DFT results

- cubic Al (space group Fm-3m), S on Al's site at the 1/2⟨110⟩ edge dislocation, dislocation with b = 1/2⟨110⟩ lying along ⟨112⟩ in the (111) slip plane, defect–image distance 9.8 Å along the line: DFT-PBEsol d_NN(S) in the bulk 2.41 Å, Löwdin atomic charge on S (bulk) -0.08 e
- cubic Si (space group Fd-3m), interstitial S at the 30° Shockley partial, Burgers vector 1/6⟨112⟩, line along ⟨110⟩, glide plane (111), core structure: glide set, with its core atoms paired along the line, one defect per 15.4 Å of line: DFT-r2SCAN d_NN(S), bulk, q = 0 2.1 Å, Löwdin charge of S in the bulk, charge state 0 -0.22 e, bulk defect relaxation volume (q = 0) 18.8 Å³
- cubic GaAs (space group F-43m), S on As's site at the As core of the perfect 60° dislocation, Burgers vector 1/2⟨110⟩, line along ⟨110⟩, glide plane (111), core structure: glide set, with a 5/7 ring and a single period, one defect per 16.0 Å of line: DFT-r2SCAN d_NN(S), bulk, q = +1 2.49 Å, Löwdin charge of S in the bulk, charge state +1 -0.10 e
- cubic Rh (space group Fm-3m), S on Rh's site at the 1/2⟨110⟩ 60° dislocation, dislocation with b = 1/2⟨110⟩ lying along ⟨110⟩ in the (111) slip plane, defect–image distance 8.0 Å along the line: DFT-PBEsol shortest bond length of S at the dislocation core 2.26 Å, net charge of S at the dislocation core from Löwdin population analysis 0.05 e, distance of the lowest-energy site from the dislocation core centre 3.0 Å, excess Voronoi volume of its most stable site in the clean dislocation core -2.5 %